Calculated properties

PBEsol gives a neutral Ge antisite on the Si site (site 3 of 3) in trigonal SnSiGe2 in P3m1, no. 156 (calculated in a cell of 36 atoms) a mean outward displacement of first-shell atoms from the defect site of 0.043 Å and a maximum displacement of a host atom from its unrelaxed position of 0.044 Å.

PBE gives a neutral Sn-site vacancy (site 1 of 3) in trigonal Sn3SiGe4 in P3m1, no. 156 (calculated in a cell of 32 atoms) a mean outward displacement of first-shell atoms from the defect site of -0.327 Å and a maximum displacement of a host atom from its unrelaxed position of 0.392 Å.

PBEsol gives a neutral Si antisite on the Ni site in orthorhombic CoNi2Si6 in Immm, no. 71 (calculated in a cell of 36 atoms) a mean outward displacement of first-shell atoms from the defect site of 0.096 Å and a maximum displacement of a host atom from its unrelaxed position of 0.108 Å.

PBEsol gives a neutral Sn-on-Si antisite (next to 4 Sn) in Sn3Ge4Si3 in R3m (30-atom cell) a mean outward displacement of first-shell atoms from the defect site of 0.163 Å and a maximum displacement of a host atom from its unrelaxed position of 0.167 Å.

PBE+D3(BJ) predicts that a neutral Sn antisite on the Zr site in trigonal Hf2Zr2SnS10 in P-3m1, no. 164 (calculated in a cell of 45 atoms) has a mean outward displacement of first-shell atoms from the defect site of 0.024 Å and a maximum displacement of a host atom from its unrelaxed position of 0.028 Å.

PBEsol gives a neutral As-site vacancy (next to 4 Ga) in tetragonal Ga4AlAs5 in I-4, no. 82 (calculated in a cell of 30 atoms) a mean outward displacement of first-shell atoms from the defect site of -0.334 Å and a maximum displacement of a host atom from its unrelaxed position of 0.373 Å.

r2SCAN gives a neutral Cd-site vacancy (site 1 of 5) in monoclinic Cd5S3Se2 in Cm, no. 8 (calculated in a cell of 30 atoms) a mean outward displacement of first-shell atoms from the defect site of -0.066 Å and a maximum displacement of a host atom from its unrelaxed position of 0.248 Å.

PBEsol gives a neutral Li-site vacancy in cubic LiMgPtSn in F-43m, no. 216 (calculated in a cell of 32 atoms) a mean outward displacement of first-shell atoms from the defect site of -0.096 Å and a maximum displacement of a host atom from its unrelaxed position of 0.143 Å.